Computed values

compound & case & functional & remark & result \\
\hline
amorphous InGaZnO_x (In/Ga/Zn molar ratio 4/1/1) & O atom (bonded to 2 In and 1 Ga at 1.79 to 2.14 Å), defect-free quenched configuration #6 & LAK on r²SCAN geometries & such values missed their lab check; a learned potential made the glass & C_Q(¹⁷O) 4.94 MHz \\
amorphous In-Ga-Zn oxide (In:Ga:Zn = 2:1:3) & O atom (neighbours Zn at 1.90 Å (which has 4 O), Zn at 1.93 Å (4 O), In at 2.11 Å (6 O)), defect-free, quenched sample 4, 1 eV broadening, energy scale calibrated to ZnO's measured peak & LAK with a full core hole on r²SCAN geometries & not checked against measurements; a learned potential made the glass & O K-edge absorption cross section at the 1st of 3 peaks 0.84 Mb; maximum cross-section σ$_{max}$ of O K-edge absorption peak 2 of 3 0.94 Mb; σ$_{peak}$ (O K-edge XAS, peak 3 of 3) 0.34 Mb \\
a-HfO$_2$, surface OH number density = 6.7 per nm² & etch step *Hf + *OH + HCl(g) → *Hf-Cl + H2O(g) (HCl turning OH into H2O), periodic surface cell, 1.19 nm² in area & rev-vdW-DF2//r²SCAN+rVV10 & not checked against measurements; a barrierless path may exist; a higher saddle may lie on the way; a lower path may exist; one patch of a glass that a learned potential made; the saddle covers only a later part of the step; the saddle covers only part of the step & E$_a$,rev (from the adsorbed products) 0.07 eV \\
amorphous indium-zinc oxide (1:5 In:Zn) & O atom (bonded to 4 Zn at 1.93 to 2.04 Å), defect-free quenched configuration #4 & LAK on r²SCAN geometries & such values missed their lab check; a learned potential made the glass & C_Q(¹⁷O) -2.23 MHz \\